{"formula": "ε-tungsten hemicarbide", "case": "dilute Ga solute", "xc": "r²SCAN", "remark": "it replaces W", "enthalpy of solution at saturation [eV]": 1.74, "solute misfit volume [Å³ per solute atom]": 0.1}
{"formula": "MoxHf1−xSe2 (x = 0.85)", "sg": "R3m, #160", "case": "random alloy", "xc": "r2SCAN+rVV10", "mean abs. μ_spin in Mo spheres [μB]": 0.11}
{"formula": "Ni2W(CN)8", "sg": "I4/mcm, #140", "case": "neutral W monovacancy, W-rich", "xc": "r²SCAN", "formation energy [eV]": 6.3}
{"formula": "NixCu1−xWO4 (x = 0.875)", "sg": "P2/c, #13", "case": "random alloy", "xc": "r2SCAN+U", "mean Ni–O NN distance [Å]": 2.06, "mean Cu–O NN distance [Å]": 2.07}
{"formula": "Pt2SnSe6(20-1) surface", "sg": "C2/m, #12", "case": "outermost layer Se, subsurface 2 Se", "xc": "r2SCAN+rVV10", "E_cleav [meV/Å²]": 22.3, "mean of the two principal surface stresses (tension positive) [N/m]": 0.2}
{"formula": "Ca3Ga4Ge2(001) surface", "sg": "C2/m, #12", "case": "outermost layer Ga, subsurface Ca", "xc": "r²SCAN", "E_surf [J/m^2]": 0.7}
{"formula": "Mg3SeS2(010) surface", "sg": "Immm, #71", "case": "outermost layer Mg3SeS2, subsurface Mg3SeS2, from the bulk band edges", "xc": "r²SCAN", "conduction band minimum below the vacuum level [eV]": 2.4}
{"formula": "Ba2NiRuSi2", "sg": "P-4m2, #115", "xc": "r2SCAN+rVV10", "energy cost of exfoliation per unit area (ΔE_exf) [meV/Å²]": 42.7, "energy of exfoliation [meV/atom]": 114, "monolayer density of states at the Fermi level [per eV per atom]": 0.98, "monolayer work function [eV]": 2.52, "monolayer thickness excluding van der Waals radii [Å]": 5.71}
{"formula": "SrZnPF", "sg": "P4/nmm, #129", "case": "Zn antisite on the Sr site, Δμ at the growth limit of lowest defect ΔHf", "xc": "r2SCAN with HSE06 band edges", "defect formation energy at the valence band maximum (q = 0) [eV]": 2.91, "defect formation energy at the valence band maximum (q = -1) [eV]": 3.97, "defect formation energy at the valence band maximum (q = -2) [eV]": 5.36}
{"formula": "palladium(IV) fluoride (PdF4)", "sg": "Fdd2, #43", "case": "F interstitial", "xc": "r2SCAN with HSE06 band edges", "unpaired electron count at charge +1": 0.00, "unpaired electron count at charge 0": 1, "unpaired electron count at charge -1": 0.00}
{"formula": "(NixMg1−x)2GeO4 (x = 0.25)", "sg": "Fd-3m, #227", "case": "random alloy", "xc": "r2SCAN+U", "mixing enthalpy [meV/atom]": -5.3, "regular solution parameter Ω [eV per shared site]": -0.100, "total spin moment per atom [μB per atom]": 0.00, "density [g/cm³]": 4.80, "relative volume deviation from Vegard's law [%]": -0.1}
{"formula": "AlSiO3", "sg": "P-31m, #162", "case": "Cl substitutional on O", "xc": "r2SCAN with HSE06 band edges", "(+1/0) CTL above the VBM [eV]": 4.45, "(+1/0) CTL below the CBM [eV]": 2.37, "(0/-1) CTL above the VBM [eV]": 5.00, "(0/-1) CTL below the CBM [eV]": 1.82}
{"formula": "Mn(OH)Cl(100) surface", "sg": "Pnma, #62", "case": "outermost layer OHCl, subsurface Mn, from the bulk band edges", "xc": "HSE", "conduction band minimum below the vacuum level [eV]": 2.2}
{"formula": "monoclinic hafnium dioxide", "case": "La substitutional on Hf", "xc": "r2SCAN with HSE06 band edges", "unpaired electron count at charge +1": 0.00, "unpaired electron count at charge 0": 1, "unpaired electron count at charge -1": 0.00}
{"formula": "MgTi2O2(PO4)2", "sg": "P21/c, #14", "case": "O monovacancy, lattice site 4e (0.23, 0.16, 1.0), growth environment where the defect forms most readily", "xc": "r2SCAN with HSE06 band edges", "remark": "further charges may be stable", "formation energy (EF = Eg/2) [eV]": -0.56}
{"formula": "HgCdSeS(01-18) surface", "sg": "R3m, #160", "case": "outermost layer CdS (out of HgCdSeS), subsurface HgCdSeS, from the bulk band edges", "xc": "r2SCAN+rVV10", "ionization potential (IP) [eV]": 5.8}